{"compound": "AgSrI₂Br", "space_group": "No. 5", "method": "PBEsol", "remark": "without LO-TO splitting", "maximum zone-center phonon frequency (no LO-TO splitting) [1/cm]": 150}
{"compound": "Al2Ge4O11", "space_group": "P-1", "method": "SevenNet-l3i5+D3(BJ) (machine-learned potential)", "remark": "without LO-TO splitting", "maximum zone-center phonon frequency (no LO-TO splitting) [1/cm]": 1045}
{"compound": "GaSCl", "space_group": "No. 11", "method": "rVV10", "remark": "without LO-TO splitting", "maximum zone-center phonon frequency (no LO-TO splitting) [1/cm]": 412}
{"compound": "GaZr₂Si₂", "space_group": "No. 15", "method": "PBEsol", "remark": "without LO-TO splitting", "maximum zone-center phonon frequency (no LO-TO splitting) [1/cm]": 388}
{"compound": "WAs₂", "space_group": "No. 187", "method": "HSE06", "remark": "without LO-TO splitting", "maximum zone-center phonon frequency (no LO-TO splitting) [1/cm]": 336}
{"compound": "InCu₂TlCl₆", "space_group": "No. 148", "system": "at 1 GPa", "method": "PET-OMat-S (machine-learned potential)", "remark": "without LO-TO splitting", "maximum zone-center phonon frequency (no LO-TO splitting) [1/cm]": 279}
{"compound": "CdPb₃Te₄", "space_group": "No. 123", "method": "PET-MAD-S 1.6 (machine-learned potential)", "remark": "without LO-TO splitting", "maximum zone-center phonon frequency (no LO-TO splitting) [1/cm]": 120}
{"compound": "Ni2CuAl", "space_group": "I4/mmm", "system": "-1% biaxial strain in the (001) plane", "method": "PBEsol", "remark": "without LO-TO splitting", "maximum zone-center phonon frequency (no LO-TO splitting) [1/cm]": 337}
{"compound": "Rb₄H₄TeS₃", "space_group": "No. 8", "method": "r2SCAN", "remark": "without LO-TO splitting", "maximum zone-center phonon frequency (no LO-TO splitting) [1/cm]": 4282}
{"compound": "RbIBr2", "space_group": "R-3m", "system": "on the lattice of CsIBr2", "method": "r2SCAN", "remark": "without LO-TO splitting", "maximum zone-center phonon frequency (no LO-TO splitting) [1/cm]": 161}
{"compound": "enargite-type Cu₃PS₄", "measured": "highest zone-centre phonon 539 cm⁻¹ (298 K, A' mode, IR and Raman)", "method": "PBEsol", "remark": "without LO-TO splitting", "maximum zone-center phonon frequency (no LO-TO splitting) [1/cm]": 491}
{"compound": "CuHf₃", "space_group": "No. 123", "method": "r2SCAN", "remark": "without LO-TO splitting", "maximum zone-center phonon frequency (no LO-TO splitting) [1/cm]": 155}
{"compound": "SnZnF₆", "space_group": "No. 149", "method": "vdW-DF2", "remark": "without LO-TO splitting", "maximum zone-center phonon frequency (no LO-TO splitting) [1/cm]": 542}
{"compound": "W₂TaB₆", "space_group": "No. 166", "system": "uniaxial strain ε = -0.5% along [112̄0]", "method": "PET-OMAD-S (machine-learned potential)", "remark": "without LO-TO splitting", "maximum zone-center phonon frequency (no LO-TO splitting) [1/cm]": 890}
{"compound": "Cu₂Ni", "space_group": "No. 139", "system": "-2.4% axial strain along [110] at fixed cross-section", "method": "r2SCAN", "remark": "without LO-TO splitting", "maximum zone-center phonon frequency (no LO-TO splitting) [1/cm]": 269}
{"compound": "Au₂MgGeS₂Se₂", "space_group": "No. 5", "method": "r2SCAN", "remark": "without LO-TO splitting", "maximum zone-center phonon frequency (no LO-TO splitting) [1/cm]": 382}
{"compound": "BiGaS₄", "space_group": "No. 65", "method": "HISS", "remark": "doubtful: it relaxed to a cell whose proportions differ from the given one's by over 8%; without LO-TO splitting", "maximum zone-center phonon frequency (no LO-TO splitting) [1/cm]": 393}
{"compound": "KMgBi", "space_group": "P4/nmm", "method": "LDA", "remark": "without LO-TO splitting", "maximum zone-center phonon frequency (no LO-TO splitting) [1/cm]": 255}
{"compound": "Y2Fe2CSi2", "space_group": "C2/m", "system": "at 6 GPa", "method": "PET-OMat-S (machine-learned potential)", "remark": "without LO-TO splitting", "maximum zone-center phonon frequency (no LO-TO splitting) [1/cm]": 885}
{"compound": "AlHg₃La", "space_group": "No. 107", "system": "+1% biaxial (001) strain at constant perpendicular cell length", "method": "r2SCAN", "remark": "without LO-TO splitting", "maximum zone-center phonon frequency (no LO-TO splitting) [1/cm]": 286}
{"compound": "AgSrSi", "space_group": "No. 119", "method": "PET-MAD-S 1.6 (machine-learned potential)", "remark": "without LO-TO splitting", "maximum zone-center phonon frequency (no LO-TO splitting) [1/cm]": 349}
{"compound": "BiLuRa₂O₆", "space_group": "No. 225", "method": "r2SCAN", "remark": "without LO-TO splitting", "maximum zone-center phonon frequency (no LO-TO splitting) [1/cm]": 669}
{"compound": "AlGa₅N₂P₄", "space_group": "No. 156", "system": "ε_biax = -0.8% in the (112̄0) plane", "method": "PBEsol", "remark": "without LO-TO splitting", "maximum zone-center phonon frequency (no LO-TO splitting) [1/cm]": 627}
{"compound": "Au₂SiSe₃", "space_group": "No. 36", "method": "HSE06+D3", "remark": "without LO-TO splitting", "maximum zone-center phonon frequency (no LO-TO splitting) [1/cm]": 450}